DFT results

- O at the (10-12)[1-210] symmetric tilt grain boundary in hcp Ru, interstitial site, solute coverage 1.46 atoms/nm²: r²SCAN closest O-Ru approach 1.95 angstrom, net atomic charge of the O solute from Bader analysis -0.98 e, expansion normal to the boundary relative to the clean boundary 0.12 angstrom